Ti6Rh7Al16 (space group Fm-3m)
functional: r²SCAN
ρ_calc: 5.47 g cm⁻³
formation energy ΔEcp relative to the most competing phases: 19 meV atom⁻¹
E_coh: 5.07 eV atom⁻¹
N(EF): 0.54 per eV per atom

NaMnSb (space group P4/nmm)
functional: r²SCAN
ρ_calc: 4.48 g cm⁻³
formation energy ΔEcp relative to the most competing phases: -155 meV atom⁻¹
E_coh: 2.80 eV atom⁻¹
measured: density = 4.39 g/cm³ (Cu2Sb type, measured density)

Y4ZrRh5 (space group P4/mmm, No. 123)
functional: r²SCAN
ρ_calc: 8.18 g cm⁻³
formation energy ΔEcp relative to the most competing phases: 7 meV atom⁻¹
E_coh: 5.80 eV atom⁻¹
N(EF): 0.51 per eV per atom

La2NiZn (space group P2_1/m, No. 11)
functional: r2SCAN+rVV10
ρ_calc: 6.75 g cm⁻³
formation energy ΔEcp relative to the most competing phases: 26 meV atom⁻¹
E_coh: 4.03 eV atom⁻¹
N(EF): 0.75 per eV per atom

GeSe (space group Cmcm, No. 63)
functional: r2SCAN+D4
ρ_calc: 4.74 g cm⁻³
formation energy ΔEcp relative to the most competing phases: 21 meV atom⁻¹
N(EF): 0.07 per eV per atom
measured: GeSe (Pnma): density = 5.6 g/cm³

LaRhTeO6 (space group P-31c, No. 163)
functional: r2SCAN+rVV10
ρ_calc: 6.32 g cm⁻³
formation energy ΔEcp relative to the most competing phases: -38 meV atom⁻¹
E_coh: 5.25 eV atom⁻¹

SrLaFeSnO6 (space group Pc, No. 7)
functional: r2SCAN+U
ρ_calc: 6.45 g cm⁻³
formation energy ΔEcp relative to the most competing phases: 24 meV atom⁻¹

ScMoO4 (space group P-1, No. 2), non-spin-polarized
functional: r2SCAN+rVV10
ρ_calc: 4.99 g cm⁻³
E_coh: 6.44 eV atom⁻¹

TaNiOs (space group P2_1/m, No. 11)
functional: r²SCAN
ρ_calc: 16.61 g cm⁻³
formation energy ΔEcp relative to the most competing phases: 190 meV atom⁻¹
E_coh: 7.10 eV atom⁻¹
N(EF): 0.85 per eV per atom

Ga2Ge2O7 (space group P2_1/c, No. 14)
functional: r²SCAN
ρ_calc: 4.99 g cm⁻³
formation energy ΔEcp relative to the most competing phases: 63 meV atom⁻¹
E_coh: 4.87 eV atom⁻¹

Al2CS (space group I-42d, No. 122)
functional: r2SCAN+rVV10
ρ_calc: 2.69 g cm⁻³
formation energy ΔEcp relative to the most competing phases: -24 meV atom⁻¹
E_coh: 5.29 eV atom⁻¹

SrPtSn (space group Pnma, No. 62)
functional: r²SCAN
ρ_calc: 9.11 g cm⁻³
formation energy ΔEcp relative to the most competing phases: -36 meV atom⁻¹
E_coh: 4.51 eV atom⁻¹
N(EF): 0.39 per eV per atom

V5Ru2Os (space group I4/mmm)
functional: r2SCAN+rVV10
ρ_calc: 10.20 g cm⁻³
formation energy ΔEcp relative to the most competing phases: -7 meV atom⁻¹
E_coh: 6.22 eV atom⁻¹
N(EF): 0.66 per eV per atom

DyTiSi (space group P4/nmm, No. 129)
functional: r²SCAN
ρ_calc: 6.43 g cm⁻³
formation energy ΔEcp relative to the most competing phases: -34 meV atom⁻¹
N(EF): 0.41 per eV per atom

Cr4GeS8 (space group F-43m, No. 216)
functional: r²SCAN
ρ_calc: 3.71 g cm⁻³
formation energy ΔEcp relative to the most competing phases: 19 meV atom⁻¹
E_coh: 4.07 eV atom⁻¹

2H-AgFeO2 (space group P6_3/mmc, No. 194)
functional: r2SCAN+U
ρ_calc: 6.51 g cm⁻³
formation energy ΔEcp relative to the most competing phases: -30 meV atom⁻¹
measured: AgFeO2 (delafossite, R-3m): density = 6.39 g/cm³ (single crystal, Berman balance in toluene)

Sr4Cu2O7 (space group Cmmm, No. 65)
functional: r2SCAN+U
ρ_calc: 4.56 g cm⁻³
formation energy ΔEcp relative to the most competing phases: 118 meV atom⁻¹

TlPaO3 (space group Pm-3m, No. 221)
functional: PBEsol
ρ_calc: 9.73 g cm⁻³
formation energy ΔEcp relative to the most competing phases: -28 meV atom⁻¹

zinc-blende ZnS (space group F-43m, No. 216)
functional: r²SCAN
ρ_calc: 4.13 g cm⁻³
formation energy ΔEcp relative to the most competing phases: -599 meV atom⁻¹
E_coh: 3.19 eV atom⁻¹
measured: density = 4.09 g/cm³ (β, 300 K), cohesive energy = 609 kJ/mol, or 3.16 eV per atom (zinc blende)

CoNi2B (space group Pnma, No. 62)
functional: r²SCAN
ρ_calc: 8.40 g cm⁻³
formation energy ΔEcp relative to the most competing phases: 55 meV atom⁻¹
E_coh: 5.22 eV atom⁻¹
N(EF): 0.64 per eV per atom

Ti2Si2O7 (space group C2/m, No. 12)
functional: r2SCAN+rVV10
ρ_calc: 3.63 g cm⁻³
formation energy ΔEcp relative to the most competing phases: 45 meV atom⁻¹
E_coh: 6.68 eV atom⁻¹

Tc7Ni9 (space group I4/mmm)
functional: r²SCAN
ρ_calc: 10.37 g cm⁻³
formation energy ΔEcp relative to the most competing phases: 129 meV atom⁻¹
E_coh: 5.30 eV atom⁻¹
N(EF): 0.99 per eV per atom

BaGe7N10 (space group Pc, No. 7)
functional: PBEsol
ρ_calc: 5.19 g cm⁻³
formation energy ΔEcp relative to the most competing phases: 34 meV atom⁻¹

Mg2AsN3 (space group Cmc2_1, No. 36)
functional: rev-vdW-DF2
ρ_calc: 3.77 g cm⁻³
formation energy ΔEcp relative to the most competing phases: -101 meV atom⁻¹

K2ZnGe2O6 (space group C222_1, No. 20)
functional: r²SCAN
ρ_calc: 3.78 g cm⁻³
formation energy ΔEcp relative to the most competing phases: -17 meV atom⁻¹
E_coh: 4.45 eV atom⁻¹

Y4Ir3Ge (space group Amm2, No. 38)
functional: r²SCAN
ρ_calc: 9.47 g cm⁻³
formation energy ΔEcp relative to the most competing phases: 37 meV atom⁻¹
E_coh: 6.10 eV atom⁻¹
N(EF): 0.67 per eV per atom

ordered Hf0.5Ti0.5O2 (space group P2/c, No. 13)
functional: r2SCAN+U
ρ_calc: 7.23 g cm⁻³
measured: Hf0.5Ti0.5O2 (Pbcn): density = 7.21 g/cm³

ZnGaAsS (space group R3m)
functional: r²SCAN
ρ_calc: 4.72 g cm⁻³
formation energy ΔEcp relative to the most competing phases: 40 meV atom⁻¹
E_coh: 3.21 eV atom⁻¹

CuCd2GaS4 (space group Cm)
functional: r²SCAN
ρ_calc: 4.62 g cm⁻³
formation energy ΔEcp relative to the most competing phases: 74 meV atom⁻¹
E_coh: 3.27 eV atom⁻¹

TaRu3 (space group Pm-3m, No. 221)
functional: r²SCAN
ρ_calc: 13.86 g cm⁻³
formation energy ΔEcp relative to the most competing phases: 66 meV atom⁻¹
E_coh: 6.89 eV atom⁻¹
N(EF): 1.02 per eV per atom

Nb2Ru3Zn (space group P-3m1, No. 164)
functional: r²SCAN
ρ_calc: 10.28 g cm⁻³
formation energy ΔEcp relative to the most competing phases: -62 meV atom⁻¹
E_coh: 5.95 eV atom⁻¹
N(EF): 0.18 per eV per atom

ZrTi3C4 (space group Cmmm)
functional: r²SCAN
ρ_calc: 5.39 g cm⁻³
formation energy ΔEcp relative to the most competing phases: 61 meV atom⁻¹
E_coh: 7.20 eV atom⁻¹
N(EF): 0.13 per eV per atom